First-principles data

Calculations on the reaction aniline → NHPh* + H* (by N-H scission, opening one of the surface's Si-O bonds) on a-SiO$_{2}$ (4.1 OH/nm²) (1.45 nm² surface unit cell) with r²SCAN+rVV10 (remark: one patch of a glass that a learned potential made; the slab has a lower form) yield a d$_{TS}$(H–O) of the bond formed in the reaction of 1.60 Å, a d$_{TS}$(N–Si) of the bond formed in the reaction of 1.85 Å, a d$_{TS}$(N–H) of the bond cleaved in the reaction of 1.06 Å, a d$_{TS}$(O–Si) of the bond cleaved in the reaction of 2.39 Å and a lower limit of the transition-state imaginary frequency of 231 1/cm.